{"formula": "NaLi3H4", "sg": "Pmmm, orthorhombic", "case": "-1.5% biaxial strain in the (100) plane", "xc": "DFT-PBE", "longest distance from Li to its first shell of neighbours [Å]": 2.180, "strain normal to the (100) plane [%]": 0.325}
{"formula": "beta-Li3AsO4", "xc": "DFT-PBE", "longest distance from Li to its first shell of neighbours [Å]": 2.023}
{"formula": "Li2GaAlO4", "sg": "C2221", "case": "+2% biaxial strain in the (001) plane", "xc": "DFT-PBE", "longest distance from Li to its first shell of neighbours [Å]": 2.094, "strain normal to the (001) plane [%]": -1.490}
{"formula": "LiTaO3", "sg": "Cmcm, orthorhombic", "case": "-2% biaxial strain in the (100) plane", "xc": "DFT-PBEsol", "longest distance from Li to its first shell of neighbours [Å]": 2.087, "strain normal to the (100) plane [%]": 1.719}
{"formula": "Li5PS4Cl2", "sg": "Amm2, orthorhombic", "case": "+1.5% uniaxial strain along [010], other dimensions held", "xc": "DFT-r2SCAN", "remark": "doubtful", "longest distance from Li to its first shell of neighbours [Å]": 2.715}
{"formula": "Cs4LiAgV2O8", "sg": "Cm, monoclinic", "case": "-1.5% uniaxial strain along [100]", "xc": "DFT-PBEsol", "longest distance from Li to its first shell of neighbours [Å]": 2.059, "mean transverse strain [%]": 0.503}
{"formula": "Cs2LiVO4", "sg": "Cmc2_1, orthorhombic", "case": "+1% biaxial strain in the (001) plane", "xc": "DFT-PBEsol", "longest distance from Li to its first shell of neighbours [Å]": 2.068, "strain normal to the (001) plane [%]": -0.477}
{"formula": "Ag3LiS2", "sg": "Ibam, orthorhombic", "case": "-0.75% uniaxial strain along [100]", "xc": "DFT-PBEsol", "longest distance from Li to its first shell of neighbours [Å]": 2.419}